Simulation summary

We ran r2SCAN + one-dimensional multiphonon theory with HSE06 coupling on Si-site B adjacent to an interstitial H atom in beta-Si3N4 (overall spin moment 1 μB when the defect charge is -1, 0 μB when it is -2, metastable arrangement when it is -2) (remark: one charge is never the lowest (negative U); it has rearranged away from the named sites; the pair isn't bound at some charges; one vibration describes it poorly; the carrier changes its orbital on the way; depends on where the coupling is taken; such values missed their lab check badly, and real capture can be far faster) and found that its electron capture cross-section σn at 300 K via direct multiphonon emission, defect charge q = -1 before capture is 2.9e-19 cm². We ran HISS + one-dimensional multiphonon theory with HSE06 coupling on Ga-site Hg in hexagonal GaN (μ_tot(q = +1) = 2 μB, μ_tot(q = 0) = 1 μB) (remark: near or past the s-wave limit, so it only shows fast capture; such values missed their lab check badly, and real capture can be far faster) and found that its direct multiphonon-emission cross section for valence-band hole capture at 300 K, q = 0 is 8.5e-14 cm². We ran HISS + one-dimensional multiphonon theory with HSE06 coupling on P on Hf's site in monoclinic HfO2 (P21/c) (net spin 1 μB at charge 0 and 0 μB at charge -1) (remark: one charge is never the lowest (negative U); such values missed their lab check badly, and real capture can be far faster) and found that its electron capture cross-section σn at 300 K via direct multiphonon emission, defect charge q = 0 before capture is 1.5e-19 cm². We ran r2SCAN + one-dimensional multiphonon theory with HSE06 coupling on a Ga vacancy adjacent to an interstitial H atom in ZnGaInO4 (P2/m) (cation-ordered structure, total magnetic moment 1 μB for q = +1 and 0 μB for q = 0) (remark: one charge is never the lowest (negative U); the spin is unsure; from an extrapolated curve; such values missed their lab check badly, and real capture can be far faster) and found that its direct multiphonon-emission cross section for valence-band hole capture at 300 K, q = 0 is 2.5e-15 cm². We ran HSE06 + one-dimensional multiphonon theory on a carbon divacancy in 4H-SiC (on two quasi-cubic C lattice sites, total spin moment 0 μB in the 0 charge state and 1 μB in the -1 charge state) (remark: from an extrapolated curve; such values missed their lab check badly, and real capture can be far faster) and found that its electron capture cross-section σn at 300 K via direct multiphonon emission, defect charge q = 0 before capture is 7.7e-16 cm², its electron capture cross-section σn at 150 K via direct multiphonon emission, defect charge q = 0 before capture is 8e-16 cm², its electron capture cross-section σn at 450 K via direct multiphonon emission, defect charge q = 0 before capture is 8.5e-16 cm², its nonradiative electron capture coefficient at 300 K, direct multiphonon emission, for a center initially in charge state 0 is 1.5e-08 cm³/s and its Ea of the electron capture cross section around 300 K, defect initially in charge state 0 is 0.00 eV. When a Te-vacancy complex in diamond cubic Si (Fd-3m) (μ_tot(q = -1) = 1 μB, μ_tot(q = -2) = 0 μB) is calculated with HSE06 + one-dimensional multiphonon theory (remark: it has rearranged away from the named sites; one vibration describes it poorly; depends on where the coupling is taken; such values missed their lab check badly, and real capture can be far faster), the electron capture cross-section σn at 300 K via direct multiphonon emission, defect charge q = -1 before capture is 1.1e-19 cm², the electron capture cross-section σn at 150 K via direct multiphonon emission, defect charge q = -1 before capture is 5e-21 cm², the electron capture cross-section σn at 450 K via direct multiphonon emission, defect charge q = -1 before capture is 3.1e-19 cm², the nonradiative electron capture coefficient at 300 K, direct multiphonon emission, for a center initially in charge state -1 is 2.3e-12 cm³/s and the Ea of the electron capture cross section around 300 K, defect initially in charge state -1 is 0.08 eV.